Simulation summary

Within DFT (PBEsol), the (110) surface of HfZrO4 (I41/a) (3.6 Å film) is found to have an ionization energy of 6.1 eV.
A neutral As-on-Se antisite (next to 1 Sb) in a sheet of As2Sb2Se3Te3 (30-atom cell, from the pure elements) was studied in PET-OMat-S (machine-learned potential), where its formation energy equals 0.9 eV.
Within SevenNet-l3i5 (machine-learned potential), Sn₂MgO₅ (Cmcm) is found to have a volume of 14 Å³/atom.
Within DFT (PBE), ordered In₀.₂Ga₀.₈P₀.₆As₀.₄ (R3m) (remark: doubtful: the gap is so narrow that the bands may be crossed or inverted) is found to have a calculated smallest direct gap of 0.075 eV.